With DFT-r2SCAN, we obtain for FeCo3Sb12 in R-3 a mean Bader charge (Fe) of 0.04 e, a mean Bader charge (Co) of -0.23 e and a mean Bader charge (Sb) of 0.06 e.
Calculations on Ta2CuZn3 in P63/mmc with DFT-r2SCAN yield a unscreened plasma energy of free electrons of 3.45 eV, a least unscreened plasma energy over polarisations of 3.38 eV, a lowest plasmon of 16.98 eV, a plasmonic quality −ε1/ε2 at 633 nm of 0.31, a sunlight absorbed by an opaque piece of 41 % and a daylight through a 10 nm film of 28 %.
With r2SCAN+rVV10 shifted to the HSE06 gap, we obtain for Tl3OsBr7 in P1 a calculated onset above band gap of 0.08 eV, an onset of direct absorption at 10 per μm of 1.42 eV, a direct absorption at 589 nm of 2.8 per μm and an efficiency of an ideal solar cell 0.5 μm thick by direct absorption of 28.2 %.
With r2SCAN+rVV10, we obtain for Fr2ZnSe2 in Ibam a distance to the next valence band of 0.02 eV.